Computed values

Formula, Space group, Case, Theory, Remark, Surface energy σ [J/m^2]
TaW₄Mo, P-3m1, "(11-20) facet, film 11.2 angstroms in thickness", DFT-HSE06, doubtful: it includes the strain energy of another functional's geometry, 3.58
Co3Pd, I4/mmm, "(100) surface, 5.4 Å film", MACE-MPA-0 (machine-learned potential), -, 2.15
Mg₃Hf₃Zr, P6₃/m, "(0001) facet, film 7.4 angstroms in thickness", N12, doubtful: it includes the strain energy of another functional's geometry, 1.50
BaRhBiO6, P312, "(11-20) surface, 5.4 Å film", DFT-PBEsol, -, 0.62
LiZrRhSn, F-43m, "(110) facet, film 4.5 angstroms in thickness", DFT-r2SCAN, -, 1.50
cubic double perovskite Ba₂YNbO₆, -, "(110) facet, film 8.9 angstroms in thickness", MACE-MPA-0 (machine-learned potential), -, 1.24
RbInPo, Cmcm, "(001) facet, film 8.3 angstroms in thickness", DFT-r2SCAN, -, 0.29
ScHfIr₂, P4/mmm, "(110) facet, film 11.0 angstroms in thickness", TM, doubtful: it includes the strain energy of another functional's geometry, 2.26
Ca₃HfZr₂N₆, C2/m, "(100) facet, film 14.1 angstroms in thickness", DFT (LDA), doubtful: it includes the strain energy of another functional's geometry, 1.22
Ta2Mo2C3, C2/m, "(001) surface, 10.4 Å film", DFT-r2SCAN, -, 2.32
Sr₂NiCuP₂, P-6m2, "(11-20) facet, film 9.9 angstroms in thickness", rMS-RPBEl, doubtful: it includes the strain energy of another functional's geometry, 0.90
Ru₂CoNi₃, P3m1, "(11-20) facet, film 3.9 angstroms in thickness", DFT-r2SCAN, doubtful: it includes the strain energy of another functional's geometry, 2.58
Ti₆CN₂O₃, C2/m, "(100) facet, film 12.8 angstroms in thickness", DFT-r2SCAN, -, 1.50
Mg₃Y₄Bi, R-3m, "(11-20) facet, film 10.6 angstroms in thickness", PET-OMAD-S (machine-learned potential), -, 0.84
Cd₂ZnS₂Te, Imm2, "(010) facet, film 6.3 angstroms in thickness", DFT-r2SCAN, -, 0.43
Mg₂AuAg, Fm-3m, "(110) facet, film 18.5 angstroms in thickness", DFT (LDA), doubtful: it includes the strain energy of another functional's geometry, 1.08